Compound & Symmetry & Case & Theory & Remark & Surface formation energy [J m⁻²] \\
\hline
Bi$_{2}$ZnO$_{4}$ & C2/m, no. 12 & (010) surface, 5.1 Å slab & BEEF-vdW & doubtful: it includes the strain energy of another functional's geometry & 0.7 \\
ZnIrZr$_{2}$ & P2$_{1}$/m, no. 11 & (010) surface, 4.3 Å slab & optB88-vdW & doubtful: it includes the strain energy of another functional's geometry & 2.0 \\
TaNb2Al9 & C2/m & (100) surface, 8.6 Å film & DFT-PBEsol & - & 2.4 \\
AlIrO$_{4}$ & Cmmm, no. 65 & (100) surface, 9.3 Å slab & DFT-HSE06 & doubtful: it includes the strain energy of another functional's geometry & 2.4 \\
Sn$_{6}$CuNi & R-3, no. 148 & (10-10) surface, 8.9 Å slab & DFT-HSE06 & doubtful: it includes the strain energy of another functional's geometry & 0.4 \\
YScAgCu & F-43m & (110) surface, 7.2 Å film & DFT-r2SCAN & - & 1.2 \\
AlGa$_{2}$In$_{2}$As$_{5}$ & I-4m2, no. 119 & (100) surface, 6.2 Å slab & PET-OMAD-S (machine-learned potential) & - & 0.6 \\
LiCrSe2 & R-3m & (11-20) surface, 11.0 Å film & r2SCAN+rVV10 & - & 1.0 \\
Sc2Cu2Sn & Cmmm & (110) surface, 15.8 Å film & SevenNet-0 (machine-learned potential) & - & 1.2 \\
Ba2NiZn & R3m & (11-20) surface, 8.7 Å film & DFT-PBEsol & - & 0.5 \\
SnCuZr & P-6m2, no. 187 & (11-20) surface, 6.6 Å slab & DFT-HSE06 & doubtful: it includes the strain energy of another functional's geometry & 1.6 \\
Rb$_{3}$OI & P6$_{3}$/mmc, no. 194 & (11-20) surface, 11.6 Å slab & r2SCAN+D4 & - & 0.2 \\
NiPt$_{5}$ & P-62m, no. 189 & (10-10) surface, 12.2 Å slab & DFT-PBEsol & - & 2.2 \\
Mg4Sc3Ag & P4/mmm & (110) surface, 4.9 Å film & HISS & doubtful: it includes the strain energy of another functional's geometry & 1.0 \\
InBi$_{2}$S$_{4}$Cl & C2/m, no. 12 & (010) surface, 5.8 Å slab & SevenNet-l3i5 (machine-learned potential) & - & 0.5 \\
MoTi$_{3}$C$_{3}$ & Cmcm, no. 63 & (001) surface, 10.7 Å slab & r2SCAN+SOC & doubtful: it includes the strain energy of another functional's geometry & 1.8 \\
Ir$_{2}$BiO$_{6}$(11-20) surface & #162 & slab thickness = 7.9 Å & SevenNet-0 (machine-learned potential) & not the ground state & 0.9 \\
SnPb$_{3}$S$_{2}$Se$_{2}$ & P4/mmm, no. 123 & (110) surface, 8.9 Å slab & DFT-r2SCAN & - & 0.3 \\
PtFe$_{2}$Ta & I-4m2, no. 119 & (100) surface, 3.7 Å slab & HSEsol & doubtful: it includes the strain energy of another functional's geometry & 2.7 \\
Ni$_{2}$Fe & I4/mmm, no. 139 & (110) surface, 3.5 Å slab & EAM (force field) & - & 1.9 \\
Mg$_{2}$K$_{2}$Si$_{2}$O$_{7}$ & P-31m, no. 162 & (10-10) surface, 4.4 Å slab & MACE-MPA-0 (machine-learned potential) & - & 0.8 \\
Hf2Au3 & P4/nmm & (001) surface, 14.9 Å film & DFT (LDA) & doubtful: it includes the strain energy of another functional's geometry & 3.0 \\
Al$_{6}$Cu$_{3}$Ni & P3m1, no. 156 & (11-20) surface, 6.1 Å slab & DFT-r2SCAN & - & 1.3 \\
Ta3W2Mo2 & P-1 & (010) surface, 11.9 Å film & EAM (force field) & doubtful: a label or description may not fit the structure that was computed & 2.7 \\